Relaxed structures from a DFT study of these cases:
- Ir in place of one Si atom in the top plane of the Si-terminated NbSi2(10-12) surface
- Ir in place of one Si atom 0.4 Å below the Si-terminated NbSi2(10-12) surface
- Ir in place of one Si atom 1.9 Å below the Si-terminated NbSi2(10-12) surface
- Ir in place of one Si atom 4.1 Å below the Si-terminated NbSi2(10-12) surface

They can include metastable forms, forms that only their symmetry keeps from distorting, and reference structures, such as a clean host or a free molecule. Many lattices were held, and may come from another functional. Learned potentials proposed many of the starting structures, and made any amorphous part.

A slab (1 Ir, 24 Nb and 51 Si atoms), relaxed in rev-vdW-DF2 with the first 24 atoms held:
76
Lattice="9.6135 0 0 0 10.6258 0 0 0 23.9" pbc="T T F"
Si 1.15 6.619 5.537
Si 5.957 6.619 5.537
Si 3.553 10.208 5.5
Si 8.36 10.208 5.5
Si 2.403 2.51 5.987
Si 7.21 2.51 5.987
Si 3.657 5.579 6.362
Si 8.464 5.579 6.362
Nb 1.202 9.098 6.381
Nb 6.008 9.098 6.381
Nb 0 1.47 6.812
Nb 4.807 1.47 6.812
Nb 1.202 4.468 7.243
Nb 6.008 4.468 7.243
Si 3.657 7.987 7.262
Si 8.464 7.987 7.262
Si 2.403 0.43 7.637
Si 7.21 0.43 7.637
Si 3.553 3.358 8.124
Si 8.36 3.358 8.124
Si 1.15 6.947 8.087
Si 5.957 6.947 8.087
Si 0 9.874 8.573
Si 4.807 9.874 8.573
Si 1.258 2.307 8.923
Si 6.065 2.308 8.915
Nb 3.597 5.835 8.98
Nb 8.395 5.839 8.993
Nb 2.395 8.816 9.418
Nb 7.2 8.816 9.418
Nb 3.601 1.203 9.829
Nb 8.414 1.196 9.827
Si 1.258 4.724 9.818
Si 6.034 4.72 9.84
Si 0.004 7.807 10.241
Si 4.805 7.795 10.245
Si 8.385 3.671 10.643
Si 1.147 0.089 10.699
Si 5.945 0.092 10.695
Si 3.566 3.702 10.693
Si 2.404 6.635 11.162
Si 7.181 6.613 11.201
Nb 1.19 2.596 11.549
Nb 5.993 2.567 11.511
Si 8.453 9.703 11.548
Si 3.649 9.681 11.554
Nb 0.006 5.6 11.962
Nb 4.816 5.577 12.083
Si 3.628 1.45 12.408
Si 8.445 1.502 12.432
Nb 6.008 8.594 12.439
Nb 1.158 8.584 12.491
Si 7.314 4.511 12.714
Si 2.403 4.515 12.807
Si 5.912 0.448 13.246
Si 1.113 0.478 13.225
Si 3.512 7.505 13.299
Si 8.368 7.485 13.282
Si 4.696 3.232 13.715
Si 0.003 3.373 13.792
Nb 3.543 9.978 14.132
Nb 8.341 10.001 14.108
Si 1.304 6.416 14.182
Nb 2.388 2.315 14.516
Si 5.815 6.926 14.477
Nb 7.185 2.246 14.583
Ir 6.239 4.696 14.791
Nb 3.573 5.317 14.951
Nb 8.63 5.433 15.032
Si 5.93 9.291 15.114
Si 1.19 9.603 15.22
Si 4.898 1.241 15.377
Si 0.046 1.32 15.369
Si 9.249 7.855 15.564
Si 1.21 4.305 15.748
Si 3.758 7.815 15.708

A slab (1 Ir, 24 Nb and 51 Si atoms), relaxed in rev-vdW-DF2 with the first 24 atoms held:
76
Lattice="9.6135 0 0 0 10.6258 0 0 0 23.9" pbc="T T F"
Si 1.15 6.619 5.537
Si 5.957 6.619 5.537
Si 3.553 10.208 5.5
Si 8.36 10.208 5.5
Si 2.403 2.51 5.987
Si 7.21 2.51 5.987
Si 3.657 5.579 6.362
Si 8.464 5.579 6.362
Nb 1.202 9.098 6.381
Nb 6.008 9.098 6.381
Nb 0 1.47 6.812
Nb 4.807 1.47 6.812
Nb 1.202 4.468 7.243
Nb 6.008 4.468 7.243
Si 3.657 7.987 7.262
Si 8.464 7.987 7.262
Si 2.403 0.43 7.637
Si 7.21 0.43 7.637
Si 3.553 3.358 8.124
Si 8.36 3.358 8.124
Si 1.15 6.947 8.087
Si 5.957 6.947 8.087
Si 0 9.874 8.573
Si 4.807 9.874 8.573
Si 1.254 2.303 8.931
Si 6.066 2.304 8.917
Nb 3.592 5.832 8.974
Nb 8.399 5.837 8.981
Nb 2.392 8.825 9.415
Nb 7.199 8.822 9.416
Nb 3.602 1.201 9.843
Nb 8.411 1.203 9.832
Si 1.237 4.719 9.824
Si 6.055 4.709 9.826
Si 4.803 7.801 10.225
Si 9.605 7.8 10.22
Si 1.133 0.09 10.731
Si 5.946 0.087 10.718
Si 3.538 3.695 10.679
Si 8.366 3.692 10.693
Si 2.376 6.625 11.149
Si 7.185 6.629 11.16
Nb 6.032 2.569 11.535
Nb 1.201 2.586 11.555
Si 3.65 9.681 11.566
Si 8.461 9.694 11.565
Nb 4.801 5.613 11.956
Nb 9.605 5.611 11.969
Si 3.622 1.473 12.437
Si 8.475 1.472 12.431
Nb 1.174 8.564 12.423
Nb 5.988 8.581 12.442
Si 2.371 4.57 12.803
Si 7.206 4.564 12.81
Si 5.999 0.415 13.315
Si 3.539 7.456 13.281
Si 8.317 7.461 13.293
Si 1.171 0.41 13.368
Si 4.736 3.457 13.514
Si 0.01 3.325 13.811
Nb 3.553 9.934 14.142
Nb 8.387 9.942 14.151
Si 6.002 6.402 14.286
Si 1.167 6.463 14.299
Nb 7.198 2.349 14.511
Nb 2.452 2.364 14.556
Nb 8.418 5.315 14.94
Nb 3.593 5.303 14.96
Si 1.229 8.953 15.066
Si 5.986 9.018 15.064
Si 0.037 1.36 15.333
Si 4.92 0.973 15.525
Si 1.152 4.408 15.727
Si 3.897 7.744 15.681
Si 8.798 7.733 15.686
Ir 5.109 3.264 15.767

A slab (1 Ir, 24 Nb and 51 Si atoms), relaxed in rev-vdW-DF2 with the first 24 atoms held:
76
Lattice="9.6135 0 0 0 10.6258 0 0 0 23.9" pbc="T T F"
Si 1.15 6.619 5.537
Si 5.957 6.619 5.537
Si 3.553 10.208 5.5
Si 8.36 10.208 5.5
Si 2.403 2.51 5.987
Si 7.21 2.51 5.987
Si 3.657 5.579 6.362
Si 8.464 5.579 6.362
Nb 1.202 9.098 6.381
Nb 6.008 9.098 6.381
Nb 0 1.47 6.812
Nb 4.807 1.47 6.812
Nb 1.202 4.468 7.243
Nb 6.008 4.468 7.243
Si 3.657 7.987 7.262
Si 8.464 7.987 7.262
Si 2.403 0.43 7.637
Si 7.21 0.43 7.637
Si 3.553 3.358 8.124
Si 8.36 3.358 8.124
Si 1.15 6.947 8.087
Si 5.957 6.947 8.087
Si 0 9.874 8.573
Si 4.807 9.874 8.573
Si 1.251 2.301 8.933
Si 6.06 2.304 8.925
Nb 3.591 5.833 8.974
Nb 8.406 5.834 8.974
Nb 2.392 8.821 9.414
Nb 7.201 8.822 9.415
Nb 3.601 1.199 9.832
Nb 8.411 1.202 9.831
Si 1.244 4.712 9.832
Si 6.062 4.716 9.817
Si 4.795 7.799 10.226
Si 9.608 7.795 10.224
Si 1.141 0.088 10.734
Si 5.946 0.103 10.707
Si 3.542 3.681 10.685
Si 8.364 3.696 10.693
Si 2.393 6.614 11.164
Si 7.201 6.624 11.152
Nb 6.003 2.594 11.539
Nb 1.202 2.578 11.56
Si 3.65 9.7 11.559
Si 8.46 9.699 11.566
Nb 0.005 5.598 11.992
Nb 4.8 5.578 11.954
Si 3.662 1.508 12.438
Si 8.474 1.493 12.437
Nb 1.177 8.562 12.432
Nb 6.007 8.592 12.404
Si 7.214 4.498 12.849
Si 2.404 4.557 12.817
Si 5.968 0.434 13.271
Si 3.54 7.459 13.267
Si 8.352 7.471 13.285
Si 1.169 0.392 13.376
Si 0.021 3.355 13.792
Si 4.832 3.36 13.783
Si 6.129 6.371 14.002
Nb 3.559 9.943 14.134
Nb 8.371 9.945 14.155
Si 1.239 6.439 14.336
Nb 2.416 2.342 14.514
Nb 7.204 2.296 14.517
Nb 3.625 5.305 14.949
Nb 8.455 5.328 14.94
Si 1.127 8.863 15.055
Si 5.922 9.102 15.07
Si 0.027 1.399 15.327
Si 4.933 1.239 15.353
Si 1.202 4.368 15.733
Si 3.671 7.8 15.699
Si 8.206 7.792 15.714
Ir 5.892 6.996 16.177

A slab (1 Ir, 24 Nb and 51 Si atoms), relaxed in rev-vdW-DF2 with the first 24 atoms held:
76
Lattice="9.6135 0 0 0 10.6258 0 0 0 23.9" pbc="T T F"
Si 1.15 6.619 5.537
Si 5.957 6.619 5.537
Si 3.553 10.208 5.5
Si 8.36 10.208 5.5
Si 2.403 2.51 5.987
Si 7.21 2.51 5.987
Si 3.657 5.579 6.362
Si 8.464 5.579 6.362
Nb 1.202 9.098 6.381
Nb 6.008 9.098 6.381
Nb 0 1.47 6.812
Nb 4.807 1.47 6.812
Nb 1.202 4.468 7.243
Nb 6.008 4.468 7.243
Si 3.657 7.987 7.262
Si 8.464 7.987 7.262
Si 2.403 0.43 7.637
Si 7.21 0.43 7.637
Si 3.553 3.358 8.124
Si 8.36 3.358 8.124
Si 1.15 6.947 8.087
Si 5.957 6.947 8.087
Si 0 9.874 8.573
Si 4.807 9.874 8.573
Si 1.254 2.306 8.93
Si 6.061 2.307 8.926
Nb 3.594 5.837 8.98
Nb 8.401 5.837 8.977
Nb 2.394 8.821 9.415
Nb 7.198 8.823 9.412
Nb 3.599 1.199 9.832
Nb 8.412 1.202 9.829
Si 1.251 4.719 9.822
Si 6.046 4.72 9.829
Si 0.005 7.797 10.249
Si 4.794 7.802 10.227
Si 1.141 0.082 10.711
Si 5.933 0.093 10.715
Si 3.563 3.695 10.689
Si 8.36 3.696 10.686
Si 7.184 6.625 11.149
Si 2.377 6.643 11.16
Nb 6.009 2.584 11.542
Si 8.457 9.69 11.546
Nb 1.201 2.585 11.568
Si 3.646 9.694 11.569
Nb 0.007 5.598 11.954
Nb 4.812 5.606 11.989
Si 3.684 1.486 12.431
Si 8.43 1.491 12.392
Nb 5.997 8.581 12.411
Nb 1.164 8.591 12.497
Si 7.209 4.542 12.807
Si 2.402 4.559 12.789
Si 1.172 0.449 13.267
Si 5.96 0.412 13.317
Si 8.325 7.445 13.261
Si 3.508 7.475 13.307
Si 0.007 3.295 13.825
Si 4.838 3.322 13.804
Nb 8.345 9.97 14.109
Si 1.227 6.388 14.229
Nb 3.562 9.958 14.157
Si 6.005 6.479 14.303
Nb 7.269 2.303 14.54
Nb 2.425 2.354 14.48
Nb 3.633 5.287 14.932
Nb 8.45 5.3 14.935
Si 6.046 8.991 15.058
Si 4.891 1.341 15.331
Si 1.177 9.515 15.289
Ir 0.146 1.138 15.415
Si 9.065 7.782 15.548
Si 1.208 4.38 15.715
Si 6.031 4.387 15.681
Si 4.005 7.734 15.682

A slab (1 Ir, 24 Nb and 51 Si atoms), relaxed in rev-vdW-DF2 with the first 24 atoms held:
76
Lattice="9.6135 0 0 0 10.6258 0 0 0 23.9" pbc="T T F"
Si 1.15 6.619 5.537
Si 5.957 6.619 5.537
Si 3.553 10.208 5.5
Si 8.36 10.208 5.5
Si 2.403 2.51 5.987
Si 7.21 2.51 5.987
Si 3.657 5.579 6.362
Si 8.464 5.579 6.362
Nb 1.202 9.098 6.381
Nb 6.008 9.098 6.381
Nb 0 1.47 6.812
Nb 4.807 1.47 6.812
Nb 1.202 4.468 7.243
Nb 6.008 4.468 7.243
Si 3.657 7.987 7.262
Si 8.464 7.987 7.262
Si 2.403 0.43 7.637
Si 7.21 0.43 7.637
Si 3.553 3.358 8.124
Si 8.36 3.358 8.124
Si 1.15 6.947 8.087
Si 5.957 6.947 8.087
Si 0 9.874 8.573
Si 4.807 9.874 8.573
Si 1.25 2.306 8.931
Si 6.058 2.302 8.921
Nb 3.588 5.834 8.973
Nb 8.401 5.832 8.981
Nb 2.389 8.823 9.409
Nb 7.198 8.822 9.417
Nb 3.61 1.204 9.835
Nb 8.409 1.2 9.833
Si 1.24 4.721 9.828
Si 6.046 4.712 9.835
Si 4.795 7.793 10.223
Si 9.604 7.799 10.219
Si 1.145 0.099 10.718
Si 5.945 0.091 10.719
Si 3.559 3.694 10.677
Si 8.349 3.694 10.706
Si 2.387 6.627 11.159
Si 7.197 6.611 11.165
Nb 6.02 2.563 11.515
Nb 1.186 2.593 11.553
Si 3.653 9.702 11.554
Si 8.465 9.704 11.558
Nb 0.008 5.601 11.985
Nb 4.808 5.606 11.997
Si 3.673 1.508 12.424
Si 8.465 1.496 12.446
Nb 1.184 8.576 12.405
Nb 5.997 8.574 12.408
Si 2.443 4.527 12.811
Si 7.148 4.571 12.843
Si 1.183 0.407 13.329
Si 6.023 0.384 13.309
Si 3.531 7.464 13.304
Si 8.351 7.474 13.282
Si 0.003 3.351 13.799
Ir 4.857 3.382 13.871
Nb 3.566 9.945 14.12
Nb 8.399 9.947 14.144
Si 1.19 6.502 14.307
Si 5.999 6.531 14.308
Nb 2.439 2.374 14.494
Nb 7.207 2.374 14.549
Nb 8.425 5.32 14.958
Nb 3.597 5.383 15.005
Si 1.232 8.989 15.042
Si 6.042 8.981 15.045
Si 0.061 1.349 15.314
Si 4.901 1.269 15.27
Si 1.187 4.435 15.702
Si 3.956 7.826 15.724
Si 8.809 7.751 15.684
Si 5.994 4.546 15.769

A slab (1 Ir, 24 Nb and 51 Si atoms), relaxed in rev-vdW-DF2 with the first 24 atoms held:
76
Lattice="9.6135 0 0 0 10.6258 0 0 0 23.9" pbc="T T F"
Si 1.15 6.619 5.537
Si 5.957 6.619 5.537
Si 3.553 10.208 5.5
Si 8.36 10.208 5.5
Si 2.403 2.51 5.987
Si 7.21 2.51 5.987
Si 3.657 5.579 6.362
Si 8.464 5.579 6.362
Nb 1.202 9.098 6.381
Nb 6.008 9.098 6.381
Nb 0 1.47 6.812
Nb 4.807 1.47 6.812
Nb 1.202 4.468 7.243
Nb 6.008 4.468 7.243
Si 3.657 7.987 7.262
Si 8.464 7.987 7.262
Si 2.403 0.43 7.637
Si 7.21 0.43 7.637
Si 3.553 3.358 8.124
Si 8.36 3.358 8.124
Si 1.15 6.947 8.087
Si 5.957 6.947 8.087
Si 0 9.874 8.573
Si 4.807 9.874 8.573
Si 1.26 2.307 8.931
Si 6.051 2.302 8.934
Nb 3.587 5.834 8.974
Nb 8.399 5.835 8.977
Nb 2.388 8.837 9.417
Nb 7.185 8.808 9.386
Nb 3.602 1.202 9.833
Nb 8.402 1.188 9.836
Si 1.232 4.725 9.821
Si 6.045 4.718 9.826
Si 4.789 7.8 10.219
Si 9.562 7.85 10.233
Si 1.077 0.09 10.727
Si 3.55 3.696 10.687
Si 8.354 3.683 10.684
Si 6.01 0.089 10.764
Si 7.167 6.622 11.132
Si 2.374 6.624 11.154
Nb 5.994 2.598 11.55
Nb 1.204 2.585 11.552
Si 3.647 9.705 11.563
Ir 8.436 9.71 11.733
Nb 4.787 5.601 11.983
Nb 9.606 5.598 11.975
Si 3.651 1.487 12.435
Nb 1.184 8.571 12.42
Nb 5.959 8.564 12.424
Si 8.433 1.469 12.455
Si 2.384 4.562 12.795
Si 7.186 4.557 12.792
Si 8.315 7.518 13.198
Si 3.516 7.454 13.304
Si 1.186 0.414 13.365
Si 5.992 0.403 13.381
Si 4.802 3.352 13.787
Si 9.603 3.352 13.768
Nb 3.557 9.931 14.138
Si 1.182 6.49 14.306
Si 5.973 6.502 14.321
Nb 8.36 9.988 14.354
Nb 2.408 2.381 14.508
Nb 7.199 2.385 14.524
Nb 3.59 5.315 14.946
Nb 8.4 5.313 14.918
Si 1.194 8.965 15.06
Si 5.967 8.969 15.07
Si 0.066 1.383 15.309
Si 4.845 1.351 15.31
Si 8.629 7.743 15.616
Si 1.161 4.404 15.675
Si 5.965 4.418 15.687
Si 3.879 7.757 15.709
